Hf3Sc (P6_3/mmc), (0001) face, 10.1 Å film by GGA-PBE → WF 4.2 eV
BaPbTi2O6 (I4mm), neutral Li interstitial, 30-atom cell by rev-vdW-DF2 (remark: doubtful) → net magnetic moment of the simulation cell (spin only) 0.125 μ_B, highest spin moment of any atom 0.112 μ_B
Hg3SeTe2 (I-4m2) by GGA-PBEsol → average volume per atom 33 Å^3/atom
Rh3LaB2 (P6/mmm), neutral La vacancy defect (Vac_La), 36-atom cell by r2SCAN+SOC → density of states within about 0.4 eV of the Fermi energy 0.390 states/eV per atom
Pt2SSeTe2 (P3m1) by GGA-PBEsol (remark: without LO-TO splitting) → highest optical phonon frequency at Γ 264 cm⁻¹
BaPbHfSnO6 (I-4) by GGA-PBE → formation energy from the elements -2.3 eV per atom
MgZrInC (P-6m2), neutral In-on-Mg antisite, 32-atom cell, from the pure elements by PET-OMat-S (machine-learned potential) → formation enthalpy 0.9 eV
Zn2HfSr (P4/mmm), (110) face, 4.9 Å film by GGA-PBE (remark: doubtful) → density of states within about 0.2 eV of the Fermi energy 0.624 states/eV per atom
Al2InN2As (P3m1), (11-20) face, 3.5 Å film by SevenNet-l3i5 (machine-learned potential) → surface energy σ 0.4 J m⁻²
D03 LaMg3, (110) face, 10.5 Å film by PET-OMAD-S (machine-learned potential) → surface energy σ 0.7 J m⁻²
zincblende cadmium(II) selenide by GGA-PBEsol → bulk elastic modulus 52 GPa; vs measured: CdSe (P63mc): bulk modulus 53.2 GPa (ultrasonics)
BiInO3 (Pnma), (100) surface, 6.1 Å film by SevenNet-l3i5 (machine-learned potential) → surface energy σ 0.6 J m⁻²
Al4Sr (I4/mmm), (100) face, 8.8 Å film by PET-MAD-S 1.6 (machine-learned potential) → surface energy σ 0.9 J m⁻²
NiCo3Si8 (Pm-3m), Ga atom occupying a Si lattice site (Ga_Si), 1 in 16 by GGA-PBEsol → density of states within about 0.4 eV of the Fermi energy 0.326 states/eV per atom
fluorite-type cobalt disilicide (Fm-3m), Ag atom occupying a Co lattice site (Ag_Co), 1 in 8 by GGA-PBEsol → density of states within about 0.4 eV of the Fermi energy 0.300 states/eV per atom
orthorhombic NaO4Cl (Cmcm), (001) surface, 10.7 Å film by PW91 → calculated electronic band gap 5.7 eV